Simulation summary

monoclinic SnAs [C2/m]
functional: SCAN+rVV10
remark: doubtful: the gap is so narrow that the bands may be crossed or inverted
calculated band gap: 0.13 eV